bilayer of α-In2Se3-type In2Te3 (fourfold side up) on α-In2Se3-type In2Te3 (fourfold side down) in AbBcA AcBbA stacking, stacking listed bottom to top, anions in uppercase | HSE06-D3(BJ) on r2SCAN+rVV10 geometries (remark: not checked against measurements; a layer's own planes slip at some shifts, so it may keep its form only by symmetry; sensitive to the layer spacing, which this method didn't relax) | energy relative to AbBcA BaCcB stacking 219.75 meV per unit cell
bilayer of α-In2Se3-type Al2Se3 (fourfold side up) on α-In2Se3-type Al2Se3 (fourfold side down) midway between AbBcA BaCcB and AbBcA CbAaC stacking, stacking listed bottom to top, anions in uppercase | rev-vdW-DF2 (remark: not checked against measurements; sensitive to the choice of valence shells) | energy relative to AbBcA BaCcB stacking 15.53 meV per unit cell | interlayer spacing between the facing atomic planes 3.336 Å